DFT results

crystal  symmetry  system  functional  remark  result
Ti6C3N2 (001) surface  C2/m  terminated by 2 N over 3 Ti and, on the other side, terminated by 3 Ti over 3 C  DFT-r2SCAN  -  avg. surface energy γs 3.24 J/m2; mean tensile surface stress τ (in-plane average) -1.8 N/m
β-Mg2V2O7  -  Mg-on-vanadium antisite (Mg_V), site 2i at 0.36 0.29 0.86  DFT-HSE06  -  transition level ε(0/+1) measured from the VBM 1.69 eV; donor ionization energy (0/+1) 2.77 eV; acceptor ionization energy (−1/0) 2.40 eV; transition level ε(−1/0) measured down from the CBM 2.06 eV; transition level ε(−2/−1) measured from the VBM 2.71 eV; transition level ε(−2/−1) measured down from the CBM 1.76 eV
RbVO(PO4)  P212121  (010) surface, ending in O over P, 2 O and O, from the bulk band edges  r2SCAN+U  -  conduction band minimum below the vacuum level 4.74 eV
MgCdTe2 (10-10) surface  P3m1  terminated by CdTe over MgTe, from the bulk band edges  DFT-HSE06  -  conduction band minimum below the vacuum level 3.86 eV
CuS2Cl  P2_1/c  -  DFT-HSE06  -  computed bandgap in the monolayer limit 1.97 eV
W3O7(PO4)  P2_12_12_1  (001)-oriented surface, terminated by O over WO, O, O and WO  DFT-r2SCAN  -  average surface stress (fxx + fyy)/2 (positive in tension) -1.2 N/m
CrRh2Se4 (001) surface  C2/m  terminated by a half layer of Se over a half layer of Cr, a half layer of Se and Rh  DFT-r2SCAN  -  magnetization integrated within the sphere around each topmost Cr atom 3.15 Bohr magnetons
BiNi2SnO6  R3  -  DFT-r2SCAN  -  cell volume per atom 11.6 Å³ per atom
BiNiO3 (110) surface  P2_1/m  terminated by O over Bi2O, from the bulk band edges  DFT-HSE06  -  conduction band minimum below the vacuum level 3.73 eV
BN0.031As0.969  F-43m  randomly mixed alloy  DFT-HSE06  -  X-point conduction-band edge relative to the top of the valence band 2.12 eV
ZnGa4As4S  R3m  S monovacancy (V_S)  r2SCAN with HSE06 band edges  -  ZPL (e⁻ capture at q = +2) 1.25 eV; structural relaxation energy after a defect of charge +2 captures an electron 0.62 eV; average phonon energy ⟨ħω⟩ for electron trapping at a defect of charge +2 13 meV; Huang–Rhys factor S (lower bound, electron capture, q = +2) 48.8; classical activation energy for non-radiative electron capture by a centre of charge +2 0.16 eV; vertical emission energy for radiative electron capture by the +2 state 0.64 eV
CuGaTeSe  Cc  Se monovacancy (V_Se), in the growth that favours it most  r2SCAN+rVV10 with HSE06 band edges  -  defect formation energy of the +2 charge state for EF at the valence band edge 2.11 eV; defect formation energy of the 0 charge state for EF at the valence band edge 1.97 eV; defect formation energy of the -2 charge state for EF at the valence band edge 3.72 eV
wurtzite GaN  P63mc  Cd on Ga's site next to Li on Ga's site  DFT-HSE06  the host may rearrange around Cd_Ga–Li_Ga(0)  metastable acceptor ionization energy (−1/0) 1.23 eV; metastable transition level ε(−1/0) measured down from the CBM 1.96 eV
Mg8Pd (110) surface  I4/mmm  terminated by 2 Mg over Mg  DFT-r2SCAN  -  work function 3.85 eV
LiPmSmZn  P4mm  Pm and Sm on each other's sites, charge: 0  DFT-r2SCAN  -  E_f (close antisite pair) 0.00 eV
orthorhombic perovskite ZnGeO3  -  neutral Ge monovacancy (V_Ge), Ge-rich  DFT-r2SCAN  -  change in net magnetisation 0.0 Bohr magnetons
h-BN  P6_3/mmc  Al-vacancy pair (Al_B–V_N)  DFT-r2SCAN  -  binding energy of the complex (> 0 is attractive) for Al_B^0 + V_N^+1 → (Al_B–V_N)^+1 2.43 eV; binding energy of the complex (> 0 is attractive) for Al_B^0 + V_N^0 → (Al_B–V_N)^0 2.97 eV
Mg3(BO3)F3  P6_3/m  Pm-for-Mg substitution (Pm_Mg), in the growth that favours it most  r2SCAN with HSE06 band edges  further charges may be stable  defect formation energy of the +1 charge state for EF at the valence band edge -2.87 eV
rutile SnO2  P4_2/mnm  Zn-for-Sn substitution (Zn_Sn), in the growth that favours it most  r2SCAN with HSE06 band edges  -  defect formation energy at mid-gap 3.71 eV
BaTi2O5 (001) surface  C2  terminated by a half layer of Ba over O, from the bulk band edges  DFT-HSE06  -  conduction band minimum below the vacuum level 1.60 eV
La2Sc2Sn2O  I4/mmm  -  DFT-r2SCAN  -  cell volume per atom 24.4 Å³ per atom
Mg6SeS5  C2/m  (131) surface, ending in Mg6SeS5 over Mg6SeS5, from the bulk band edges  DFT-r2SCAN  -  IP 5.45 eV
Zn3In2Se6  R3  Se self-interstitial (Se_i)  r2SCAN+rVV10 with HSE06 band edges  -  number of unpaired electrons in the +2 charge state 0.00; number of unpaired electrons in the +1 charge state 1; number of unpaired electrons in the 0 charge state 0.00
MgAl2TeSe3 (001) surface  P1  terminated by a half layer of Al over 2 Se, from the bulk band edges  DFT-HSE06  -  conduction band minimum below the vacuum level 3.33 eV